Simulation summary

- TiTaO4 in Cmmm: LAK magnetic moment 0.1 μB/atom
- monoclinic ordered Sc₀.₅In₀.₅N in C2/m, #12, +4.5% biaxial strain in the (001) plane: DFT (r2SCAN) longest distance from In to its first shell of neighbours 2.469 Å, strain normal to the (001) plane -3.298 %
- cubic K₂RbBiCl₆ in Fm3̄m, #225: DFT (r2SCAN) volume 38 Å³/atom
- A-type Y₂O₃ in P3̄m1, #164, +2% biaxial strain in the (10-10) plane, other dimensions held: HSE06@PBE theoretical smallest direct gap 6.057 eV [measured: unstrained Y2O3 (Ia-3): band gap 5.6 eV (approximate value)]